formula & symmetry & experiment & theory & result \\
\hline
Nb-Cr-Mn compound Nb$_5$CrMn$_4$ & P4/mmm & - & PBEsol & density of states within about 0.2 eV of the Fermi energy 0.614 states/eV per atom; spin polarization ratio near the Fermi energy -9.64 %; maximum local spin moment 0.272 μB \\
AlIn$_3$NSb$_3$ & P3m1 & - & r²SCAN & density of states within about 0.2 eV of the Fermi energy 0.142 states/eV per atom; VRH shear modulus G 14.47 GPa; isotropic Young's modulus in the Voigt–Reuss–Hill (VRH) scheme 39.76 GPa; second-order elastic constant C$_{11}$ 64.86 GPa; second-order elastic constant C$_{12}$ 50.96 GPa; second-order elastic constant C$_{13}$ 34.14 GPa \\
Pd-Co compound Pd$_3$Co & P6$_3$/mmc & Pd3Co (phase not stated): ordered moment 1.92 μB (for Co, neutron diffraction) & LDA & density of states within about 0.2 eV of the Fermi energy 1.496 states/eV per atom; spin polarization ratio near the Fermi energy -72.35 %; maximum local spin moment 2.139 μB \\
strontium nickel ruthenium germanide SrNiRuGe$_2$ & I$\bar{4}$m2 & - & PBEsol & density of states within about 0.2 eV of the Fermi energy 0.384 states/eV per atom \\